DFT results

InGaZnO₄ (amorphous), In atom (bonded to 5 O; to 6 O without the defect; 2.51 Å from the defect) at an O vacancy holding two H (charge 0; as two H on metals; the missing O was bonded to 2 In, 1 Ga and 1 Zn; nearest metals Ga at 2.1 Å, In at 2.2 Å, Zn at 2.3 Å, In at 2.5 Å and Zn at 3.2 Å) | LAK on r2SCAN geometries (remark: such values missed their lab check, which had only other elements; a learned potential made the glass; the sign means little, as η is near 1) | quadrupole coupling C_Q of ¹¹⁵In: 289 MHz
a-InGaZnO (In:Ga:Zn = 3:1:1), In atom (bonded to 6 O; to 7 O without the defect; 3.04 Å from the defect) at interstitial H (charge -1; as H on metal; nearest metals In at 2.0 Å, In at 2.0 Å, In at 2.8 Å, In at 2.9 Å and In at 3.0 Å) | LAK on r2SCAN geometries (remark: such values missed their lab check, which had only other elements; a learned potential made the glass; usually not the lowest form at this charge; includes a lasting rearrangement of the glass) | quadrupole coupling C_Q of ¹¹⁵In: 142 MHz
a-InGaZnO (In:Ga:Zn = 5:1:6), In atom (bonded to 6 O; 3.91 Å from the defect) at an O vacancy (charge +2; the missing O was bonded to 1 In and 3 Zn; nearest metals Zn at 2.0 Å, In at 2.3 Å, Zn at 2.4 Å, Zn at 2.5 Å and In at 3.6 Å) | LAK on r2SCAN geometries (remark: such values missed their lab check, which had only other elements; a learned potential made the glass; the sign means little, as η is near 1) | quadrupole coupling C_Q of ¹¹⁵In: -176 MHz
amorphous indium-gallium oxide (1:1 In:Ga), In atom (bonded to 6 O; 3.78 Å from the defect) at an O vacancy holding two H (charge +2; as one H on metal and a hydroxyl; the missing O was bonded to 1 In and 2 Ga; nearest metals In at 2.0 Å, Ga at 2.2 Å, Ga at 2.2 Å, Ga at 3.2 Å and In at 3.3 Å) | LAK on r2SCAN geometries (remark: such values missed their lab check, which had only other elements; a learned potential made the glass; the structure isn't a minimum in HSE06) | quadrupole coupling C_Q of ¹¹⁵In: 137 MHz
amorphous indium-zinc oxide (1:5 In:Zn), In atom (bonded to 5 O; to 6 O without the defect; 2.17 Å from the defect) at an O vacancy (charge 0; the missing O was bonded to 1 In and 3 Zn; nearest metals Zn at 1.7 Å, Zn at 1.8 Å, Zn at 2.1 Å, In at 2.2 Å and Zn at 2.9 Å) | LAK on r2SCAN geometries (remark: such values missed their lab check, which had only other elements; a learned potential made the glass; it may ionize in a larger cell; the sign means little, as η is near 1) | quadrupole coupling C_Q of ¹¹⁵In: -133 MHz
amorphous indium-gallium oxide (2:1 In:Ga), In atom (bonded to 4 O; 3.56 Å from the defect) at an O vacancy holding one H (charge -1; as H on metal; the missing O was bonded to 3 In and 1 Ga; nearest metals In at 1.7 Å, Ga at 2.2 Å, In at 2.2 Å, Ga at 2.5 Å and Ga at 3.5 Å) | HSE06 on r2SCAN geometries (remark: such values missed their lab check, which had only other elements; a learned potential made the glass; metals trap two of the electrons, and in HSE06 such forms are almost never as stable as charge +1) | quadrupole coupling C_Q of ¹¹⁵In: 98 MHz
a-InGaZnO (In:Ga:Zn = 10:1:1), In atom (neighbours O at 2.01, 2.04 and 2.07 Å; H at 1.77 Å; nearest metal Ga at 3.32 Å; 1.77 Å from the defect) at an O vacancy holding two H (charge +2; as one H on metal and a hydroxyl; the missing O was bonded to 3 In; nearest metals In at 1.8 Å, In at 2.3 Å, In at 2.3 Å, In at 3.2 Å and In at 3.6 Å) | DFT (r2SCAN) (remark: such values missed their lab check, which had only other elements; a learned potential made the glass) | quadrupole coupling C_Q of ¹¹⁵In: -62 MHz | field-gradient asymmetry η: 0.76
amorphous indium-zinc oxide (5:1 In:Zn), In atom (bonded to 5 O at 2.08 to 2.19 Å), quenched structure 2, no defects | DFT (r2SCAN) (remark: such values missed their lab check, which had only other elements; a learned potential made the glass; the sign means little, as η is near 1) | quadrupole coupling C_Q of ¹¹⁵In: 241 MHz | field-gradient asymmetry η: 0.90
amorphous indium-gallium oxide (3:1 In:Ga), In atom (bonded to 6 O; 2.93 Å from the defect) at interstitial H (charge -1; as a hydroxyl; nearest metals In at 2.7 Å, In at 2.7 Å, In at 2.7 Å, In at 2.8 Å and In at 2.9 Å) | DFT (r2SCAN) (remark: such values missed their lab check, which had only other elements; a learned potential made the glass; it may ionize in a larger cell; metals trap two of the electrons, and in HSE06 such forms are almost never as stable as charge +1) | quadrupole coupling C_Q of ¹¹⁵In: -204 MHz | field-gradient asymmetry η: 0.76
a-InGaZnO (In:Ga:Zn = 3:1:2), In atom (bonded to 5 O and 1 H; to 6 O without the defect; 1.81 Å from the defect) at an O vacancy holding one H (charge -1; as H on metal; the missing O was bonded to 2 In, 1 Ga and 1 Zn; nearest metals Ga at 1.9 Å, Zn at 1.9 Å, In at 2.1 Å, In at 2.3 Å and In at 3.7 Å) | LAK on r2SCAN geometries (remark: such values missed their lab check, which had only other elements; a learned potential made the glass; metals trap two of the electrons, and in HSE06 such forms are almost never as stable as charge +1) | quadrupole coupling C_Q of ¹¹⁵In: -201 MHz
In₂O₃ (amorphous), In atom (bonded to 5 O; to 6 O without the defect; 1.93 Å from the defect) at an O vacancy (charge +2; the missing O was bonded to 4 In; nearest metals In at 1.9 Å, In at 2.3 Å, In at 2.6 Å, In at 2.8 Å and In at 3.0 Å) | HSE06 on r2SCAN geometries (remark: such values missed their lab check, which had only other elements; a learned potential made the glass) | quadrupole coupling C_Q of ¹¹⁵In: 316 MHz
a-InGaZnO (In:Ga:Zn = 4:1:1), In atom (bonded to 5 O; 3.87 Å from the defect) at an O vacancy (charge +2; the missing O was bonded to 3 In and 1 Zn; nearest metals Zn at 2.1 Å, In at 2.4 Å, In at 2.7 Å, In at 2.8 Å and Ga at 3.2 Å) | DFT (r2SCAN) (remark: such values missed their lab check, which had only other elements; a learned potential made the glass; includes a lasting rearrangement of the glass) | quadrupole coupling C_Q of ¹¹⁵In: 200 MHz | field-gradient asymmetry η: 0.18
amorphous In-Ga-Zn oxide (In:Ga:Zn = 5:1:3), In atom (bonded to 6 O; 3.63 Å from the defect) at an O vacancy (charge 0; the missing O was bonded to 1 Ga and 2 Zn; nearest metals Ga at 1.6 Å, Zn at 1.7 Å, Zn at 1.7 Å, Zn at 3.0 Å and Zn at 3.2 Å) | DFT (r2SCAN) (remark: such values missed their lab check, which had only other elements; a learned potential made the glass) | quadrupole coupling C_Q of ¹¹⁵In: 247 MHz | field-gradient asymmetry η: 0.77
a-InGaZnO (In:Ga:Zn = 2:1:1), In atom (bonded to 6 O; 3.76 Å from the defect) at an O vacancy (charge +2; the missing O was bonded to 1 In and 2 Ga; nearest metals Ga at 2.3 Å, In at 2.5 Å, Ga at 2.6 Å, In at 3.1 Å and In at 3.6 Å) | DFT (r2SCAN) (remark: such values missed their lab check, which had only other elements; a learned potential made the glass) | quadrupole coupling C_Q of ¹¹⁵In: 280 MHz | field-gradient asymmetry η: 0.29
a-InGaZnO (In:Ga:Zn = 1:2:1), In atom (bonded to 5 O; to 6 O without the defect; 3.91 Å from the defect) at an O vacancy (charge 0; the missing O was bonded to 3 Ga; nearest metals Ga at 1.5 Å, Ga at 1.7 Å, Ga at 2.6 Å, Ga at 3.4 Å and Zn at 3.4 Å) | DFT (r2SCAN) (remark: such values missed their lab check, which had only other elements; a learned potential made the glass) | quadrupole coupling C_Q of ¹¹⁵In: 192 MHz | field-gradient asymmetry η: 0.44
a-InGaZnO (In:Ga:Zn = 4:2:3), In atom (bonded to 5 O; to 6 O without the defect; 2.49 Å from the defect) at an O vacancy (charge 0; the missing O was bonded to 2 In, 1 Ga and 1 Zn; nearest metals In at 1.7 Å, Zn at 1.9 Å, In at 2.5 Å, Ga at 2.6 Å and Zn at 3.5 Å) | DFT (r2SCAN) (remark: such values missed their lab check, which had only other elements; a learned potential made the glass; it may ionize in a larger cell) | quadrupole coupling C_Q of ¹¹⁵In: -212 MHz | field-gradient asymmetry η: 0.67
amorphous indium-gallium oxide (1:2 In:Ga), In atom (bonded to 6 O; 2.65 Å from the defect) at interstitial H (charge -1; as a hydroxyl; nearest metals In at 2.4 Å, In at 2.7 Å, In at 2.7 Å, In at 2.8 Å and In at 3.0 Å) | LAK on r2SCAN geometries (remark: such values missed their lab check, which had only other elements; a learned potential made the glass; it may ionize in a larger cell; metals trap two of the electrons, and in HSE06 such forms are almost never as stable as charge +1; includes a lasting rearrangement of the glass) | quadrupole coupling C_Q of ¹¹⁵In: -185 MHz
a-InGaZnO (In:Ga:Zn = 2:1:2), In atom (bonded to 5 O; to 6 O without the defect; 2.37 Å from the defect) at an O vacancy (charge +2; the missing O was bonded to 2 In, 1 Ga and 1 Zn; nearest metals Zn at 1.9 Å, Ga at 2.0 Å, In at 2.4 Å, In at 2.6 Å and Ga at 3.3 Å) | DFT (r2SCAN) (remark: such values missed their lab check, which had only other elements; a learned potential made the glass) | quadrupole coupling C_Q of ¹¹⁵In: 309 MHz | field-gradient asymmetry η: 0.11
amorphous indium-zinc oxide (1:1 In:Zn), In atom (bonded to 6 O; 2.57 Å from the defect) at interstitial H (charge -1; as a hydroxyl; nearest metals In at 2.6 Å, In at 2.6 Å, Zn at 2.7 Å, In at 2.7 Å and In at 2.9 Å) | HSE06 on r2SCAN geometries (remark: such values missed their lab check, which had only other elements; a learned potential made the glass; it may ionize in a larger cell; metals trap two of the electrons, and in HSE06 such forms are almost never as stable as charge +1) | quadrupole coupling C_Q of ¹¹⁵In: 263 MHz
a-InGaZnO (In:Ga:Zn = 2:3:1), In atom (bonded to 5 O; 3.86 Å from the defect) at an O vacancy holding one H (charge +1; as H on metal; the missing O was bonded to 1 In and 2 Ga; nearest metals Ga at 2.0 Å, In at 2.0 Å, Ga at 2.4 Å, Ga at 3.5 Å and Zn at 3.5 Å) | DFT (r2SCAN) (remark: such values missed their lab check, which had only other elements; a learned potential made the glass) | quadrupole coupling C_Q of ¹¹⁵In: 204 MHz | field-gradient asymmetry η: 0.32